r2SCAN meta-GGA gives AuZn2Pb (P4/mmm, tetragonal) a density of states within about 0.2 eV of the Fermi level of 0.347 states/eV per atom and a mean Fermi velocity of 10.82 10⁵ m/s.

r2SCAN meta-GGA gives TaMo8 (I4/mmm, tetragonal) (+1.5% biaxial strain in the (100) plane) a lattice constant c of 3.219 Å, a density of 10.78 g/cm³, a mean distance to the nearest neighbour of 2.739 Å, a shortest distance from Ta to its first shell of neighbours of 2.790 Å, a longest distance from Ta to its first shell of neighbours of 2.790 Å and a strain normal to the (100) plane of -0.979 %.

PET-OMat-S (machine-learned potential) gives Sr4PdCuZn2 (P-6, hexagonal) a volume of 34 Å³/atom.

DFT (PBEsol) predicts that Cr2FeGa (F-43m, cubic) (remark: doubtful) has a bulk modulus of 207 GPa.

rev-vdW-DF2 gives tin dibromide (P4_2/mnm, tetragonal) an energy of formation of -1.0 eV/atom. Experimentally, SnBr2 (Pnma) has a formation enthalpy of -61.4 kcal/mol, or -0.888 eV/atom (298 K).

DFT (PBEsol) predicts that Cs4RbAuO2Te (P4/mmm, tetragonal) has an elastic constant C33 of 47.00 GPa, an elastic constant C44 of 5.82 GPa, a Poisson's ratio (Hill average) of 0.319, a longitudinal speed of sound in a polycrystal of 2.550 km/s, a transverse speed of sound in a polycrystal of 1.314 km/s and an elastic Debye temperature of 131.7 K.

CHGNet 0.3.0 (machine-learned potential) predicts that CoNi5 (P-62m) (-1% biaxial strain in the (0001) plane) has an energy relative to the unstrained cell of 2.396 meV/atom and a mean in-plane stress, positive in tension of -3.771 GPa.

r²SCAN+rVV10 predicts that InNbP2O8 (C2/m, monoclinic) (at 3 GPa) has a volume of 14 Å³/atom.